Relaxed structures from a DFT study of these cases:
- the reaction Zn* + Cl* + H2O(g) → Zn(OH)* + HCl(g) at a top Zn atom (originally bonded to 4 Cl) on δ-ZnCl2(100)
- the reaction Zn(OH)* + Cl* → Zn vacancy + ZnCl(OH)(g) at a top Zn atom (originally bonded to 4 Cl) on δ-ZnCl2(100)
- the reaction Zn* + 2 Cl* → Zn vacancy + ZnCl2(g) at a top Zn atom (originally bonded to 4 Cl) on δ-ZnCl2(100)
- the reaction Zn* + 2 Cl* + H2O(g) → Zn vacancy + ZnCl(OH)(g) + HCl(g) at a top Zn atom (originally bonded to 4 Cl) on δ-ZnCl2(100)
- the vacancy left by removing a top Zn atom (originally bonded to 4 Cl) and 2 Cl on δ-ZnCl2(100)
- the etch reaction ZnCl2(s) + H2O(g) → ZnCl(OH)(g) + HCl(g) of bulk ZnCl2 (Pna21)
- a top Zn atom (originally bonded to 4 Cl) carrying 1 OH (the surface has 1 Cl fewer) on δ-ZnCl2(100)

They can include metastable forms and reference structures, such as a clean host or a free molecule. Learned potentials proposed many of the starting structures, and made any amorphous part.

A slab (47 Cl, 1 H, 1 O and 24 Zn atoms), relaxed in r2SCAN+rVV10 with the first 25 atoms held:
73
Lattice="14.2558 0 0 6.3256 12.7756 0 0 0 30" pbc="T T F"
Cl 6.195 4.799 6
Cl 2.006 2.344 6.452
Cl 12.91 4.214 7.251
Cl 17.442 6.959 7.283
Cl 15.6 10.086 7.442
Zn 5.166 5.854 7.519
Cl 10.482 6.869 7.508
Cl 8.412 10.094 7.647
Cl 7.174 0.684 7.755
Zn 14.795 3.113 7.762
Cl 14.066 0.387 8.644
Zn 17.054 8.763 8.643
Zn 15.07 12.024 8.582
Zn 12.102 5.801 8.713
Zn 9.831 8.683 8.748
Cl 10.554 0.621 8.873
Cl 4.771 3.65 9.021
Cl 8.427 3.988 9.052
Cl 6.236 7.026 9.148
Cl 18.858 10.069 9.106
Zn 7.963 11.846 9.054
Zn 6.776 2.445 9.185
Cl 13.71 7.322 9.242
Cl 11.514 10.148 9.256
Cl 3.399 0.429 9.473
Zn 18.571 12.202 9.769
Cl 15.337 3.514 9.919
Zn 3.099 2.553 10.237
Zn 7.902 5.892 10.2
Zn 13.269 9.254 10.373
Cl 11.493 4.57 10.535
Cl 16.624 7.705 10.639
Cl 14.702 11.06 10.585
Cl 9.353 7.577 10.695
Cl 7.552 10.632 10.915
Cl 6.293 1.26 11.11
H 11.01 12.047 11.894
Cl 18.702 12.627 11.995
Cl 7.108 5.118 12.19
Cl 5.532 8.432 12.285
Cl 9.368 2.212 12.372
Cl 3.629 3.096 12.384
Cl 14.547 5.673 12.367
Zn 12.383 5.052 12.572
Zn 17.562 8.2 12.643
Cl 13.316 9.059 12.628
O 10.628 11.569 12.639
Zn 8.73 11.383 12.696
Zn 7.29 1.677 13.13
Cl 1.221 0.494 13.211
Cl 16.508 10.009 13.501
Cl 11.021 6.534 13.633
Cl 12.636 3.151 13.796
Zn 18.096 11.556 13.934
Zn 2.727 1.918 14.132
Cl 8.65 9.583 14.118
Cl 13.729 12.411 14.122
Cl 3.267 6.523 14.187
Zn 10.551 2.418 14.294
Zn 6.547 8.759 14.271
Zn 11.586 11.681 14.296
Zn 7.608 4.908 14.42
Zn 15.475 5.556 14.434
Zn 12.513 8.024 14.486
Cl 6.305 3.027 14.662
Cl 5.401 10.509 15.24
Cl 10.855 0.401 15.297
Cl 4.017 0.551 15.426
Cl 15.917 3.531 15.391
Cl 9.486 4.087 15.461
Cl 6.867 6.802 15.457
Cl 11.73 9.816 15.647
Cl 14.07 6.872 15.702

A slab (47 Cl, 1 H, 1 O and 24 Zn atoms), relaxed in r2SCAN+rVV10 with the first 25 atoms held:
73
Lattice="14.2558 0 0 6.3256 12.7756 0 0 0 30" pbc="T T F"
Cl 6.195 4.799 6
Cl 2.006 2.344 6.452
Cl 12.91 4.214 7.251
Cl 17.442 6.959 7.283
Cl 15.6 10.086 7.442
Zn 5.166 5.854 7.519
Cl 10.482 6.869 7.508
Cl 8.412 10.094 7.647
Cl 7.174 0.684 7.755
Zn 14.795 3.113 7.762
Cl 14.066 0.387 8.644
Zn 17.054 8.763 8.643
Zn 15.07 12.024 8.582
Zn 12.102 5.801 8.713
Zn 9.831 8.683 8.748
Cl 10.554 0.621 8.873
Cl 4.771 3.65 9.021
Cl 8.427 3.988 9.052
Cl 6.236 7.026 9.148
Cl 18.858 10.069 9.106
Zn 7.963 11.846 9.054
Zn 6.776 2.445 9.185
Cl 13.71 7.322 9.242
Cl 11.514 10.148 9.256
Cl 3.399 0.429 9.473
Zn 18.575 12.205 9.768
Cl 15.351 3.516 9.915
Zn 3.111 2.536 10.232
Zn 7.898 5.885 10.199
Zn 13.252 9.257 10.382
Cl 11.485 4.579 10.545
Cl 16.599 7.723 10.647
Cl 14.689 11.07 10.594
Cl 9.335 7.586 10.698
Cl 7.472 10.653 10.932
Cl 6.303 1.292 11.086
Cl 18.739 12.611 12.006
Cl 7.106 5.088 12.184
Cl 5.499 8.411 12.307
Cl 9.381 2.018 12.404
Cl 3.593 3.034 12.411
Cl 14.57 5.625 12.385
Cl 10.765 11.5 12.388
Zn 12.392 5.048 12.576
Cl 13.448 9.003 12.642
Zn 17.521 8.211 12.651
Zn 8.567 11.269 12.816
Zn 7.291 1.472 13.145
Cl 1.177 0.393 13.459
Cl 16.511 10.06 13.516
Cl 11.055 6.566 13.626
H 14.081 11.879 13.653
Cl 12.634 3.14 13.794
Zn 18.153 11.56 13.957
O 13.47 12.535 14.007
Zn 2.759 1.864 14.176
Cl 17.491 6.561 14.222
Cl 8.593 9.454 14.193
Zn 10.558 2.381 14.294
Zn 6.481 8.631 14.324
Zn 7.583 4.808 14.4
Zn 11.766 11.76 14.427
Zn 15.481 5.509 14.457
Zn 12.569 8.017 14.495
Cl 6.353 2.895 14.659
Cl 10.892 0.379 15.335
Cl 5.377 10.425 15.282
Cl 15.96 3.501 15.429
Cl 9.509 4.084 15.419
Cl 4.079 0.524 15.494
Cl 6.762 6.662 15.477
Cl 14.069 6.812 15.732
Cl 11.874 9.835 15.681

A slab (47 Cl, 1 H, 1 O and 24 Zn atoms), relaxed in r2SCAN+rVV10 with the first 25 atoms held:
73
Lattice="14.2558 0 0 6.3256 12.7756 0 0 0 30" pbc="T T F"
Cl 6.195 4.799 6
Cl 2.006 2.344 6.452
Cl 12.91 4.214 7.251
Cl 17.442 6.959 7.283
Cl 15.6 10.086 7.442
Zn 5.166 5.854 7.519
Cl 10.482 6.869 7.508
Cl 8.412 10.094 7.647
Cl 7.174 0.684 7.755
Zn 14.795 3.113 7.762
Cl 14.066 0.387 8.644
Zn 17.054 8.763 8.643
Zn 15.07 12.024 8.582
Zn 12.102 5.801 8.713
Zn 9.831 8.683 8.748
Cl 10.554 0.621 8.873
Cl 4.771 3.65 9.021
Cl 8.427 3.988 9.052
Cl 6.236 7.026 9.148
Cl 18.858 10.069 9.106
Zn 7.963 11.846 9.054
Zn 6.776 2.445 9.185
Cl 13.71 7.322 9.242
Cl 11.514 10.148 9.256
Cl 3.399 0.429 9.473
Zn 18.572 12.205 9.769
Cl 15.349 3.514 9.915
Zn 3.106 2.537 10.236
Zn 7.9 5.886 10.2
Zn 13.258 9.267 10.38
Cl 11.488 4.6 10.559
Cl 16.631 7.688 10.638
Cl 14.69 11.074 10.589
Cl 9.329 7.595 10.7
Cl 7.463 10.655 10.931
Cl 6.322 1.283 11.103
Cl 18.728 12.648 11.998
Cl 7.106 5.104 12.196
Cl 5.526 8.387 12.314
Cl 10.773 11.527 12.347
Cl 9.376 2.151 12.414
Cl 3.605 3.02 12.414
Cl 14.578 5.593 12.389
Zn 12.383 5.095 12.595
Zn 17.536 8.204 12.644
Cl 13.506 8.916 12.608
Zn 8.574 11.326 12.78
Zn 7.287 1.576 13.135
Cl 1.162 0.434 13.42
Cl 16.532 10.052 13.477
Cl 11.012 6.578 13.645
Cl 12.624 3.193 13.84
Zn 18.124 11.579 13.937
Zn 2.754 1.869 14.191
Cl 17.477 6.578 14.244
Cl 8.591 9.527 14.209
Cl 13.775 12.352 14.234
Zn 10.558 2.415 14.319
Zn 6.469 8.67 14.334
Zn 7.583 4.842 14.414
Zn 11.673 11.53 14.443
Zn 15.442 5.572 14.48
Zn 12.467 8.142 14.468
Cl 6.303 2.949 14.664
O 11.719 9.756 15.224
Cl 10.918 0.409 15.334
Cl 5.376 10.463 15.271
Cl 15.972 3.535 15.426
Cl 4.036 0.42 15.464
Cl 9.471 4.085 15.473
Cl 6.809 6.717 15.495
Cl 14.006 6.92 15.695
H 10.896 9.577 15.692

A molecule (1 Cl, 1 H, 1 O and 1 Zn atoms), relaxed in r2SCAN+rVV10:
4
pbc="F F F"
Zn 0.278 -0.254 -0.321
Cl 1.743 -0.791 -1.655
O -1.024 0.081 0.8
H -0.997 0.964 1.177
